TiTaAlC (space group P-3m1) | DFT-r2SCAN | states at the Fermi level per eV per atom of its element (Ti 3d) 0.37 | states at the Fermi level per eV per atom of its element (Ta 5d) 0.44 | states at the Fermi level per eV per atom of its element (Al 3p) 0.079 | states at the Fermi level per eV per atom of its element (C 2p) 0.036
RuPd (space group P4/nmm) | DFT-r2SCAN | states at the Fermi level per eV per atom of its element (Ru 4d) 1.14 | states at the Fermi level per eV per atom of its element (Pd 4d) 0.66
Hf4AuGa3 intermetallic (space group #25) | DFT-r2SCAN | states at the Fermi level per eV per atom of its element (Hf 5d) 1.01 | states at the Fermi level per eV per atom of its element (Au 5d) 0.19 | states at the Fermi level per eV per atom of its element (Ga 4s) 0.009 | states at the Fermi level per eV per atom of its element (Ga 4p) 0.21
Y6ZnSe4 (space group Cmcm) | r2SCAN+rVV10 | states at the Fermi level per eV per atom of its element (Y 4d) 1.02 | states at the Fermi level per eV per atom of its element (Zn 3d) 0.025 | states at the Fermi level per eV per atom of its element (Se 4p) 0.080
TbTe3 (space group Cmcm) | r2SCAN+rVV10 | states at the Fermi level per eV per atom of its element (Tb 5d) 0.037 | states at the Fermi level per eV per atom of its element (Te 5s) 0.017 | states at the Fermi level per eV per atom of its element (Te 5p) 0.23
Sr4AuBi2 intermetallic (space group #166) | r2SCAN+rVV10 | states at the Fermi level per eV per atom of its element (Sr 4d) 0.62 | states at the Fermi level per eV per atom of its element (Au 5d) 0.012 | states at the Fermi level per eV per atom of its element (Bi 6s) 0.076 | states at the Fermi level per eV per atom of its element (Bi 6p) 0.066
Sn3AsSe2 (space group I4/mmm) | r2SCAN+rVV10 | states at the Fermi level per eV per atom of its element (Sn 5s) 0.13 | states at the Fermi level per eV per atom of its element (Sn 5p) 0.15 | states at the Fermi level per eV per atom of its element (As 4s) 0.024 | states at the Fermi level per eV per atom of its element (As 4p) 0.41 | states at the Fermi level per eV per atom of its element (Se 4p) 0.21
Li4Mg2HgGa (space group P-4m2) | DFT-r2SCAN | states at the Fermi level per eV per atom of its element (Hg 5d) 0.007 | states at the Fermi level per eV per atom of its element (Ga 4s) 0.051 | states at the Fermi level per eV per atom of its element (Ga 4p) 0.86
Zr2Mn2Sn intermetallic (space group #65) | DFT-r2SCAN | states at the Fermi level per eV per atom of its element (Zr 4d) 0.94 | states at the Fermi level per eV per atom of its element (Mn 3d) 0.52 | states at the Fermi level per eV per atom of its element (Sn 5s) 0.050 | states at the Fermi level per eV per atom of its element (Sn 5p) 0.23
Ti3Nb2Ge3 (titanium niobium germanide) (space group #193) | DFT-r2SCAN | states at the Fermi level per eV per atom of its element (Ti 3d) 1.07 | states at the Fermi level per eV per atom of its element (Nb 4d) 0.77 | states at the Fermi level per eV per atom of its element (Ge 4s) 0.012 | states at the Fermi level per eV per atom of its element (Ge 4p) 0.063
Sc2CSb (space group #194) | DFT-r2SCAN | states at the Fermi level per eV per atom of its element (Sc 3d) 0.36 | states at the Fermi level per eV per atom of its element (C 2p) 0.014 | states at the Fermi level per eV per atom of its element (Sb 5s) 0.011 | states at the Fermi level per eV per atom of its element (Sb 5p) 0.26
Eu3Sc2O7 (europium scandium oxide) (space group #36) | DFT-r2SCAN | states at the Fermi level per eV per atom of its element (Eu 5d) 0.023 | states at the Fermi level per eV per atom of its element (Eu 4f) 3.63 | states at the Fermi level per eV per atom of its element (Sc 3d) 0.022 | states at the Fermi level per eV per atom of its element (O 2p) 0.088
TaCo3 intermetallic (space group #139) | DFT-r2SCAN | states at the Fermi level per eV per atom of its element (Ta 5d) 0.25 | states at the Fermi level per eV per atom of its element (Co 3d) 0.45
SrRhO3 (space group I4/mcm) | DFT-r2SCAN | states at the Fermi level per eV per atom of its element (Sr 4d) 0.047 | states at the Fermi level per eV per atom of its element (Rh 4d) 0.86 | states at the Fermi level per eV per atom of its element (O 2p) 0.23
La6Pt5Cu intermetallic (space group #2) | DFT-r2SCAN | states at the Fermi level per eV per atom of its element (La 5d) 0.79 | states at the Fermi level per eV per atom of its element (La 4f) 0.097 | states at the Fermi level per eV per atom of its element (Pt 5d) 0.13 | states at the Fermi level per eV per atom of its element (Cu 3d) 0.091
Mg8Ir2Cu intermetallic (space group #12) | DFT-r2SCAN | states at the Fermi level per eV per atom of its element (Ir 5d) 0.36 | states at the Fermi level per eV per atom of its element (Cu 3d) 0.051
Ba4PdSi3 (barium palladium silicide) (space group #25) | DFT-r2SCAN | states at the Fermi level per eV per atom of its element (Ba 5d) 0.55 | states at the Fermi level per eV per atom of its element (Pd 4d) 0.18 | states at the Fermi level per eV per atom of its element (Si 3p) 0.22
Y5Zr3Ni16As12 (yttrium zirconium nickel arsenide) (space group #189) | DFT-r2SCAN | states at the Fermi level per eV per atom of its element (Y 4d) 0.31 | states at the Fermi level per eV per atom of its element (Zr 4d) 0.68 | states at the Fermi level per eV per atom of its element (Ni 3d) 0.64 | states at the Fermi level per eV per atom of its element (As 4s) 0.013 | states at the Fermi level per eV per atom of its element (As 4p) 0.27
Sc3Mg3Pd2Pt intermetallic (space group #189) | DFT-r2SCAN | states at the Fermi level per eV per atom of its element (Sc 3d) 1.17 | states at the Fermi level per eV per atom of its element (Pd 4d) 0.11 | states at the Fermi level per eV per atom of its element (Pt 5d) 0.12
SrRhSb (space group Pnma) | DFT-r2SCAN | states at the Fermi level per eV per atom of its element (Sr 4d) 0.34 | states at the Fermi level per eV per atom of its element (Rh 4d) 0.76 | states at the Fermi level per eV per atom of its element (Sb 5s) 0.037 | states at the Fermi level per eV per atom of its element (Sb 5p) 0.53
CsCr2TiO8 (space group C2/m) | r2SCAN+U | states at the Fermi level per eV per atom of its element (Cr 3d) 0.43 | states at the Fermi level per eV per atom of its element (Ti 3d) 0.33 | states at the Fermi level per eV per atom of its element (O 2p) 0.074
Pd8Sb2As (space group C2/m) | DFT-r2SCAN | states at the Fermi level per eV per atom of its element (Pd 4d) 0.21 | states at the Fermi level per eV per atom of its element (Sb 5s) 0.054 | states at the Fermi level per eV per atom of its element (Sb 5p) 0.38 | states at the Fermi level per eV per atom of its element (As 4s) 0.073 | states at the Fermi level per eV per atom of its element (As 4p) 0.31
Sr2SnGe2 (strontium tin germanide) (space group #65) | DFT-r2SCAN | states at the Fermi level per eV per atom of its element (Sr 4d) 0.23 | states at the Fermi level per eV per atom of its element (Sn 5s) 0.063 | states at the Fermi level per eV per atom of its element (Sn 5p) 0.37 | states at the Fermi level per eV per atom of its element (Ge 4s) 0.026 | states at the Fermi level per eV per atom of its element (Ge 4p) 0.22
Y2Ni3RuP4 (space group P-4m2) | DFT-r2SCAN | states at the Fermi level per eV per atom of its element (Y 4d) 0.22 | states at the Fermi level per eV per atom of its element (Ni 3d) 0.19 | states at the Fermi level per eV per atom of its element (Ru 4d) 0.49 | states at the Fermi level per eV per atom of its element (P 3p) 0.12
Pt4Au2Si7 (platinum gold silicide) (space group #12) | DFT-r2SCAN | states at the Fermi level per eV per atom of its element (Pt 5d) 0.089 | states at the Fermi level per eV per atom of its element (Au 5d) 0.051 | states at the Fermi level per eV per atom of its element (Si 3p) 0.14
CaPt2Si2 (space group P4/nmm) | DFT-r2SCAN | states at the Fermi level per eV per atom of its element (Ca 3d) 0.33 | states at the Fermi level per eV per atom of its element (Pt 5d) 0.33 | states at the Fermi level per eV per atom of its element (Si 3p) 0.38
Y6Mg2ON (space group #225) | DFT-r2SCAN | states at the Fermi level per eV per atom of its element (Y 4d) 0.62 | states at the Fermi level per eV per atom of its element (O 2p) 0.011 | states at the Fermi level per eV per atom of its element (N 2p) 0.019
Pd13S3 (palladium sulfide) (space group #227) | DFT-r2SCAN | states at the Fermi level per eV per atom of its element (Pd 4d) 0.64 | states at the Fermi level per eV per atom of its element (S 3p) 0.65
CaMgGa4 (space group P-6m2) | DFT-r2SCAN | states at the Fermi level per eV per atom of its element (Ca 3d) 0.11 | states at the Fermi level per eV per atom of its element (Ga 4s) 0.067 | states at the Fermi level per eV per atom of its element (Ga 4p) 0.15
Ba2InBiP (space group P21/m) | r2SCAN+rVV10 | states at the Fermi level per eV per atom of its element (Ba 5d) 0.48 | states at the Fermi level per eV per atom of its element (In 5s) 0.16 | states at the Fermi level per eV per atom of its element (In 5p) 0.57 | states at the Fermi level per eV per atom of its element (Bi 6s) 0.038 | states at the Fermi level per eV per atom of its element (Bi 6p) 0.40 | states at the Fermi level per eV per atom of its element (P 3p) 0.25
LaMgBi3 intermetallic (space group #57) | r2SCAN+rVV10 | states at the Fermi level per eV per atom of its element (La 5d) 0.43 | states at the Fermi level per eV per atom of its element (La 4f) 0.097 | states at the Fermi level per eV per atom of its element (Bi 6s) 0.029 | states at the Fermi level per eV per atom of its element (Bi 6p) 0.48
Y4ScRu5 intermetallic (space group #123) | DFT-r2SCAN | states at the Fermi level per eV per atom of its element (Y 4d) 0.38 | states at the Fermi level per eV per atom of its element (Sc 3d) 0.36 | states at the Fermi level per eV per atom of its element (Ru 4d) 0.73